Q: What does DFT-r2SCAN give for Mg7In in I4/mmm?
A: The ε′(633 nm) is -31 and the imaginary dielectric function ε_2(633 nm) is 12.

Task: estimate the DFT-r2SCAN result for Hf3Zr3VBi2 in P-62m.
Answer: maximum integrated spin magnetization within an atomic sphere 1.19 μ_B

Q: What does DFT-r2SCAN give for RbK3(SO4)2 in P-3m1?
A: The calculated E_g is 5.14 eV.

Task: estimate the DFT-HSE06 result for calcium chromate(V) in C2.
Answer: calculated E_g 2.30 eV

Task: estimate the DFT-r2SCAN result for RhPtAuIn in Pmmm.
Answer: ε′(633 nm) -5.8 and imaginary dielectric function ε_2(633 nm) 22

Q: What does r²SCAN shifted to the HSE06 gap with spin–orbit coupling give for K4Y3BiO8 in R-3m?
A: The direct-transition absorption onset at α = 1 × 10⁴ cm⁻¹ is 3.85 eV, the calculated absorption threshold measured from the band-gap energy is 0.28 eV, the direct-transition absorption onset at α = 10 × 10⁴ cm⁻¹ is 3.85 eV, the α_dir(589 nm) is 0.00 per μm and the maximum theoretical PV efficiency for a 0.5-micrometer-thick absorber (direct absorption only) is 0.2 %.

Task: estimate the r²SCAN+rVV10 result for Cs2PtBrCl5 in I4mm.
Answer: E above hull 3 meV atom⁻¹, cohesive energy E_c 3.28 eV per atom, ρ 4.47 g/cm^3 and heat of formation with spin-orbit effects included -1.534 eV per atom

Q: What does r²SCAN+rVV10 shifted to the HSE06 gap give for Pr2(C2O4)3·6H2O in P-1?
A: The n(0) is 1.61, the electronic part of the relative permittivity (ε_el) is 2.58, the index of refraction at 589 nm is 1.62, the long-wavelength refractive-index anisotropy is 0.049, the birefringence at 589 nm is 0.050 and the ν_d is 53.

Q: What does DFT-r2SCAN give for ScMg16Al12 in I-43m?
A: The compression modulus is 56 GPa.

Task: estimate the DFT-r2SCAN result for LaCu2GaSn in P4/nmm.
Answer: imaginary part of the interband dielectric function at 0.5 eV 62, imaginary part of the interband dielectric function at 0.75 eV 30, imaginary part of the interband dielectric function at 1 eV 23, imaginary part of the interband dielectric function at 1.25 eV 18, imaginary part of the interband dielectric function at 1.5 eV 15 and imaginary part of the interband dielectric function at 2 eV 13

Q: What does DFT-r2SCAN give for Ba2MgZn5 in P1?
A: The single-crystal elastic constant C45 is 0.5 GPa, the single-crystal elastic constant C46 is -3.7 GPa and the single-crystal elastic constant C56 is -0.7 GPa.

Q: What does r²SCAN+rVV10 give for C16H20Cl2CuN4O10 in P-1?
A: The opposite-spin valence band edge below the VBM is 0.60 eV and the absolute difference between majority- and minority-spin CBM energies is 1.69 eV.

Q: What does DFT-r2SCAN give for Y4PdAu3 in Pmm2 (remark: metallic, and in good metals electrons carry most of the heat)?
A: The bulk/shear modulus ratio is 3.73, the longitudinal sound velocity is 3.61 km s⁻¹, the transverse wave speed c_T is 1.60 km s⁻¹, the average speed of sound is 1.81 km s⁻¹, the θ_Debye is 188 K and the minimum phonon thermal conductivity is 0.46 W/(m·K).

Task: estimate the r²SCAN+rVV10 result for C28H26N2O4Ti in C2.
Answer: nitrogen electric field gradient (V_zz) 1.48 ×10²¹ V/m², asymmetry parameter of the electric field gradient at N 0.91, absolute value of the nuclear quadrupole coupling constant of nitrogen 0.730 MHz, highest N NQR frequency 0.713 MHz, titanium electric field gradient (V_zz) -2.60 ×10²¹ V/m² and asymmetry parameter of the electric field gradient at Ti 0.87

Task: estimate the r²SCAN+U result for FeRhTeO6 in P42nm.
Answer: maximum integrated spin magnetization within an atomic sphere 3.98 μ_B and relative energy of the lowest-lying non-altermagnetic spin structure (lowest altermagnet taken as zero) -12 meV per magnetic atom

Task: estimate the DFT-r2SCAN result for Co4Pd3 in I4/mmm.
Answer: unscreened intraband plasma energy 6.47 eV, minimum unscreened plasma energy over polarizations 5.58 eV, plasmonic quality factor −ε_1/ε_2 at 633 nm 0.97, solar-weighted absorptance of an optically thick sample 26 %, visible light transmission (VLT) through a 10 nm film 22 % and hyperbolic bandwidth 0.00 eV